With GGA-PBE, we obtain for 4H-SiC in P63mc (started as P63mc) a B_0 of 214 GPa. Experimentally, it has a bulk modulus of 220 GPa (4H, 300 K).
With SevenNet-0+D3(BJ) (machine-learned potential), we obtain for ordered InSe0.75S0.25 in P3m1 a B_0 of 34 GPa.
Calculations on Sr3NP in Pm-3m with MACE-MPA-0 (machine-learned potential) yield a B_0 of 40 GPa.
Calculations on BaSrPb2O6 in P4/mmm with MACE-MPA-0 (machine-learned potential) yield a B_0 of 106 GPa.
With r²SCAN, we obtain for cubic perovskite ScLaO3 in Pm-3m (on the lattice of ScInO3) a B_0 of 191 GPa.
Calculations on Li2BiNbO6 in R-3 with PET-OMAD-S (machine-learned potential) yield a B_0 of 119 GPa.
With PET-OMat-S (machine-learned potential), we obtain for Ni3Ag3GaBi in Pmm2 a B_0 of 82 GPa.
With PET-OMat-S (machine-learned potential), we obtain for Sb in Im-3m a B_0 of 62 GPa. In the lab, Sb (R-3m) shows a bulk modulus of 39.7 GPa.